compound; symmetry; system; theory; remark; formation energy [eV/atom]; experiment
Ru3Ga2B2; Cmmm; -; optB88-vdW; -; -0.13; -
Pt2Si; P63/mmc; -; PBEsol; -; -0.49; Pt2Si (I4/mmm): formation enthalpy -213 kJ/mol (298 K)
CsCl-type RuSi; Pm-3m; -; LDA; doubtful: it includes the strain energy of another functional's geometry; -0.70; RuSi (phase not stated): formation enthalpy -15.9 kcal/mol (298 K)
ordered Li2Sn0.5Si0.5S3; Cm; -; PBEsol; -; -0.99; -
C10H8As3O6V; C2; -; HSE06+D3(BJ); doubtful: it includes the strain energy of another functional's geometry; -0.15; -
RbK4AuAs2; R-3m; -; optB86b-vdW; doubtful: it includes the strain energy of another functional's geometry; -0.47; -
double perovskite Ba2ScNbO6; Fm-3m; -; SevenNet-0+D3(BJ) (machine-learned potential); -; -3.20; -
TiCo7; P-6m2; -; PET-OMat-S (machine-learned potential); -; -0.09; -
Ta3FeNi; Cmme; -; HSE06; doubtful: it includes the strain energy of another functional's geometry; -0.04; -
Nb2VS4Te2; P3m1; -; rev-vdW-DF2; -; -0.88; -
Sn7S2Se2Te3; R-3m; -; mBEEF; doubtful: it includes the strain energy of another functional's geometry; -0.26; -
Ag2ScInS4; P2221; -; HSE06; -; -0.91; -
Ag5Si; C2/m; -; WC; doubtful: it includes the strain energy of another functional's geometry; 0.07; -
Ba2SrHf3O9; Cmmm; -; PBEsol; doubtful; -3.50; -
Mg2SnZnSe4; C2/m; -; TPSS; doubtful: it includes the strain energy of another functional's geometry; -0.87; -
CrNi2Al3; P4/mmm; -; PET-OMat-S (machine-learned potential); not the ground state; -0.44; -
NpB6; P4/mmm; -; PBEsol; -; -0.21; -
CsInSnF6; P312; -; PBEsol; -; -2.45; -
Ir4N; Pm-3m; -; LDA; -; 0.69; -
TiTaO4; P21/c; -; SevenNet-0 (machine-learned potential); -; -2.90; -
C4H6N2S2Sn; Pmmn; -; r²SCAN+D3(BJ); -; -0.06; -
Mg2YAsO6; R3; 23% unlike-species pairs, R3 ordering; r2SCAN; -; -2.68; -
GeBi2S2Te2; Pmm2; -; r2SCAN; -; -0.14; -
W4Te5S3; Cm; -; HSE06; doubtful: it includes the strain energy of another functional's geometry; -0.38; -
Zr4C2NO; R-3m; -; LDA; doubtful: it includes the strain energy of another functional's geometry; -1.81; -
ordered MgHf0.5Zr0.5IrGa; P-4m2; -; revTPSS; doubtful: it includes the strain energy of another functional's geometry; -0.50; -
Sn3C2; I-4m2; -; OFR2; doubtful: it includes the strain energy of another functional's geometry; 0.90; -
Ca2UP2O10; C2/m; -; revTPSS; doubtful: it includes the strain energy of another functional's geometry; -2.76; -
Pb7SiC4; P3m1; -; LDA; doubtful: it includes the strain energy of another functional's geometry; 0.90; -
NbMo2Pt2Al6; Cm; -; r²SCAN+SOC; doubtful: it includes the strain energy of another functional's geometry; -0.37; -
BaAg2GeS4; I222; -; PBEsol; -; -0.81; -
Ga5Al3N4P4; R3m; -; PBEsol; -; -0.40; -